Calculated properties

aqueous conversion of [Cd(C2H4NO2)(OH)(H2O)3] (octahedral, singlet, ligand bound by 1 amine N and 1 carboxyl O) to [Cd(C2H4NO2)(OH)(H2O)2] (trigonal bipyramidal, singlet, ligand bound by 1 amine N and 1 carboxyl O), balanced by liquid water; ligand, in any protonation state: glycinate / ωB97M-V/SMD//B3LYP-D4 with 12 explicit outer waters and a learned potential's vibrations (remark: not checked against measurements; unsure by about 10 kJ/mol) / ΔG⦵ at 25 °C 27.0 kJ mol⁻¹
aqueous conversion of [VO(C6H5O2)2(H2O)2]⁺ (distorted octahedral, singlet, ligand bound by 2 phenolic O and 1 phenolic OH, protonated at coordinated phenolic O and phenolic O) to [VO(C6H5O2)2(H2O)3]⁺ (octahedral, singlet, ligand bound by 2 phenolic O, protonated at phenolic O ×2), balanced by liquid water; ligand, in any protonation state: catecholate / r2SCAN-D4/SMD//B3LYP-D4 with no outer waters (remark: not checked against measurements) / ΔG⦵ at 25 °C 28.5 kJ mol⁻¹